First-principles data

tetragonal Hf2SrBaO6 [P4/mmm], P4/mmm ordering, 67% unlike pairs by MACE-MPA-0 (machine-learned potential) → E − E(P4/mmm order, 33% unlike pairs) 1.817 meV/atom
cubic Ti2LaKO6 [Fm-3m] by HSEsol (remark: doubtful: it includes the strain energy of another functional's geometry) → E − E(P4/mmm order, 33% unlike pairs) 58.84 meV/atom
tetragonal barium ferroniobate [P4/mmm], P4/mmm ordering, 67% unlike pairs by PET-OMat-S (machine-learned potential) → E − E(P4/mmm order, 33% unlike pairs) -11.84 meV/atom
cubic BiBa2ScO6 [Fm-3m], P4/mmm ordering, 100% unlike pairs by AM05 (remark: doubtful: it includes the strain energy of another functional's geometry) → E − E(P4/mmm order, 33% unlike pairs) -56.87 meV/atom